Compound, Space group, System, Method, Remark, Result
beta-SnF₂, "P2₁2₁2₁, #19", "+2% strain along [100], no Poisson relaxation", rev-vdW-DF2, -, mean nearest-neighbour (NN) spacing 2.145 Å; shortest Sn–X distance (X in the first shell) 2.140 Å; maximum distance from Sn to its first-shell neighbors 2.375 Å
tetragonal SnSi₅, "I4̄m2, #119", in the unit cell of GeSi₅, GFN1-xTB (tight binding), without LO-TO splitting, highest-frequency Γ mode without LO–TO splitting 498 cm-1
Pb2TiSnO6, I4/m, -, SevenNet-0 (machine-learned potential), without LO-TO splitting, highest-frequency Γ mode without LO–TO splitting 733 cm-1
hexagonal NiAlCo₂, "P6̄m2, #187", -, LAK, -, magnetic moment per atom 1.1 μ_B/atom